First-principles data

Q: What does HSE06@PBE give for an ultrathin sheet of BiSbS3?
A: The calculated Eg is 1.30 eV.

Task: estimate the r2SCAN meta-GGA result for a sheet of Nb2S3Se.
Answer: density of electronic states g(E) within roughly 0.2 eV on either side of the Fermi level 0.724 states/eV per atom

Q: What does revPBE give for an ultrathin sheet of ReSSe (remark: without LO-TO splitting)?
A: The highest optical phonon frequency at Γ is 360 cm^-1.

Q: What does AM05 give for ScVPt2 (space group Amm2) (on the lattice of ScTaPt2)?
A: The calculated Eg is 0.00 eV.